bare Cu(111) versus methylated amorphous SiO2 (a model of SiOCH), with 2.8 Si-CH3 and 1.4 OH per nm², initial uptake of bis(cyclopentadienyl)cobalt after the inhibitor bis(dimethylamino)dimethylsilane (100 Pa; a full layer wherever it stays), precursor at 10 Pa
functional: transition-state theory on optB88-vdW//r2SCAN+rVV10 (no better than guessing on published processes)
remark: r2SCAN+rVV10 missed its lab check on sticking probabilities; first steps on ideal surfaces, not a film's selectivity; one patch of a glass that a learned potential made; the slab may have a lower form; this approach missed its lab check on selectivity; uptake on Cu(111) may be too high; uptake on SiOCH is rough
log10 of the relative uptake rate on Cu(111) versus SiOCH at 150 °C: 10.1
log10 of the relative uptake rate on Cu(111) versus SiOCH at 250 °C: 7.9
log10 of the relative uptake rate on Cu(111) versus SiOCH at 350 °C: 6.4